Calculated properties

SnSb2Te4 (R-3m), neutral Sn interstitial, 28-atom cell | DFT (LDA) | computed gap between filled and empty levels 0.000 eV
MoS2, I substituting for S in a sheet, 12.5% I | DFT (LDA) (remark: doubtful) | work function 4.69 eV
niobium tungsten molybdenum sulfide (Nb2W2MoS10), Se incorporated on the S sublattice (site 4 of 5) in a sheet, 1 in 20 | DFT (r2SCAN) (remark: doubtful) | work function 5.93 eV
BaZnBO3F (P-6), neutral B vacancy, 28-atom cell, from the pure elements | SevenNet-0 (machine-learned potential) | formation energy 9.13 eV
tungsten nitride (WN) (P63/mmc) | r2SCAN+rVV10 | density of states within about 0.4 eV of the Fermi level 0.320 states/eV per atom
CoCuAl2 intermetallic (P4/mmm), (110) surface, 6.1 Å film | vdW-DF-cx (remark: doubtful: it includes the strain energy of another functional's geometry) | surface energy 1.92 J/m2
titanium oxide (TiO2) (Pnma), (010) surface, 5.6 Å film | DFT (PBEsol) | mean distance to the nearest neighbour 1.807 Å | distance between the film's outermost nuclei 4.963 Å | shortest distance between two atoms 1.803 Å
beta-FeB (Pnma), (001) surface, 4.0 Å film | CHGNet 0.3.0 (machine-learned potential) | surface energy 1.87 J/m2